Simulation summary

Compound	Symmetry	Method	Result
TlHgSbS3	P21/m	r2SCAN+rVV10	avg. Bader charge (Tl) 0.64 e; avg. Bader charge (Hg) 0.52 e; avg. Bader charge (Sb) 1.27 e; avg. Bader charge (S) -0.81 e
Er6Ni2Ga	Immm, no. 71	r²SCAN	avg. Bader charge (Er) 0.98 e; avg. Bader charge (Ni) -1.87 e; avg. Bader charge (Ga) -2.12 e
CsAcGeO4	P2_1/m, no. 11	r²SCAN	avg. Bader charge (Cs) 0.88 e; avg. Bader charge (Ac) 2.31 e; avg. Bader charge (Ge) 2.33 e; avg. Bader charge (O) -1.38 e
FeTa2Se5	Cmcm	r2SCAN+rVV10	avg. Bader charge (Fe) 0.43 e; avg. Bader charge (Ta) 1.72 e; avg. Bader charge (Se) -0.78 e
Ba2ZnGa	P2_1/m, no. 11	r²SCAN	avg. Bader charge (Ba) 1.01 e; avg. Bader charge (Zn) -0.85 e; avg. Bader charge (Ga) -1.16 e
BiMo2S2	P2_1/m, no. 11	r²SCAN	avg. Bader charge (Bi) -0.27 e; avg. Bader charge (Mo) 0.91 e; avg. Bader charge (S) -0.77 e
C15H9NO6	P21/m	r2SCAN+rVV10	avg. Bader charge (C) 0.26 e; avg. Bader charge (H) 0.18 e; avg. Bader charge (O) -0.95 e; avg. Bader charge (N) 0.26 e
Sb2O3(TeO3)2	P2_1/c, no. 14	r²SCAN	avg. Bader charge (Sb) 3.18 e; avg. Bader charge (Te) 2.47 e; avg. Bader charge (O) -1.26 e
Zr2AgIn	I4/mmm, no. 139	r²SCAN	avg. Bader charge (Zr) 1.04 e; avg. Bader charge (Ag) -1.18 e; avg. Bader charge (In) -0.90 e
Ba2Ag2Au15	R-3m, no. 166	r²SCAN	avg. Bader charge (Ba) 1.41 e; avg. Bader charge (Ag) 0.20 e; avg. Bader charge (Au) -0.21 e
Nb2RhIrGe2	Pm, no. 6	r²SCAN	avg. Bader charge (Nb) 1.45 e; avg. Bader charge (Rh) -1.20 e; avg. Bader charge (Ir) -1.52 e; avg. Bader charge (Ge) -0.10 e
NaBa2TcN4	Pmmn, no. 59	r²SCAN	avg. Bader charge (Na) 0.85 e; avg. Bader charge (Ba) 1.45 e; avg. Bader charge (Tc) 1.90 e; avg. Bader charge (N) -1.41 e
Zr2NbAl2	P4/mbm, no. 127	r²SCAN	avg. Bader charge (Zr) 1.12 e; avg. Bader charge (Nb) -0.09 e; avg. Bader charge (Al) -1.08 e
Hf2MnZn	P4/mmm, no. 123	r²SCAN	avg. Bader charge (Hf) 1.04 e; avg. Bader charge (Mn) -1.00 e; avg. Bader charge (Zn) -1.08 e
KLi3Pa4S12	Im-3	r²SCAN	avg. Bader charge (K) 0.84 e; avg. Bader charge (Li) 0.92 e; avg. Bader charge (Pa) 2.37 e; avg. Bader charge (S) -1.09 e
Ca4Nb2O9	P-1, no. 2	r²SCAN	avg. Bader charge (Ca) 1.59 e; avg. Bader charge (Nb) 2.82 e; avg. Bader charge (O) -1.34 e
CaYAgAu	F-43m, no. 216	r²SCAN	avg. Bader charge (Ca) 1.35 e; avg. Bader charge (Y) 1.66 e; avg. Bader charge (Ag) -1.22 e; avg. Bader charge (Au) -1.79 e
Ni7As	Fm-3m, no. 225	r²SCAN	avg. Bader charge (Ni) 0.02 e; avg. Bader charge (As) -0.15 e
Rb2PoBr6	I4/m	r2SCAN+rVV10	avg. Bader charge (Rb) 0.87 e; avg. Bader charge (Po) 1.64 e; avg. Bader charge (Br) -0.56 e
V4CrRu3	Pmmm, no. 47	r²SCAN	avg. Bader charge (V) 0.96 e; avg. Bader charge (Cr) -0.15 e; avg. Bader charge (Ru) -1.23 e
In2GeS4	Pnma, no. 62	r²SCAN	avg. Bader charge (In) 1.40 e; avg. Bader charge (Ge) 0.91 e; avg. Bader charge (S) -0.93 e
Ti2NiB2	P4/mbm	r²SCAN	avg. Bader charge (Ti) 1.47 e; avg. Bader charge (Ni) -0.62 e; avg. Bader charge (B) -1.16 e
Cs2LiHgBr5	Cmc21	r2SCAN+rVV10	avg. Bader charge (Cs) 0.84 e; avg. Bader charge (Li) 0.90 e; avg. Bader charge (Hg) 0.77 e; avg. Bader charge (Br) -0.67 e
Rh3PtB	C2/m, no. 12	r²SCAN	avg. Bader charge (Rh) -0.02 e; avg. Bader charge (Pt) -0.21 e; avg. Bader charge (B) 0.26 e
CoSbAs	Pmn2_1, no. 31	r²SCAN	avg. Bader charge (Co) -0.01 e; avg. Bader charge (Sb) 0.24 e; avg. Bader charge (As) -0.23 e
TaV3Mn4	Pmmm, no. 47	r²SCAN	avg. Bader charge (Ta) 0.45 e; avg. Bader charge (V) 0.64 e; avg. Bader charge (Mn) -0.59 e
Sr5Pd2Ga	I4/mcm, no. 140	r²SCAN	avg. Bader charge (Sr) 1.19 e; avg. Bader charge (Pd) -1.73 e; avg. Bader charge (Ga) -2.48 e
C13H19ClO4	P2_1, no. 4	r2SCAN+rVV10	avg. Bader charge (C) 0.30 e; avg. Bader charge (H) 0.04 e; avg. Bader charge (O) -1.11 e; avg. Bader charge (Cl) -0.31 e
TaMn4Ru	F-43m	r²SCAN	avg. Bader charge (Ta) 1.01 e; avg. Bader charge (Mn) -0.05 e; avg. Bader charge (Ru) -0.83 e
Y6Au5	Immm, no. 71	r²SCAN	avg. Bader charge (Y) 1.66 e; avg. Bader charge (Au) -2.00 e
LuCoO2	R-3m, no. 166	r2SCAN+U	avg. Bader charge (Lu) 2.20 e; avg. Bader charge (Co) 0.61 e; avg. Bader charge (O) -1.41 e
RbSO2Br	Pmmn, no. 59	r2SCAN+rVV10	avg. Bader charge (Rb) 0.89 e; avg. Bader charge (S) 2.31 e; avg. Bader charge (Br) -0.55 e; avg. Bader charge (O) -1.32 e